With r2SCAN on HSE06 geometries, we obtain for aluminum-site nickel in wurtzite AlN [P6_3mc, #186] (charge 0, spin 3/2, about C3v symmetry, nucleus: N with 3 Al at 1.88 Å and 1 Ni at 1.95 Å, 1.95 Å from the atom with the most spin, mean of 4 alike) a ¹⁴N NQCC of 1.28 MHz and a ∫(ρ↑ − ρ↓) dV over the atom's Voronoi cell of 0.232 electrons.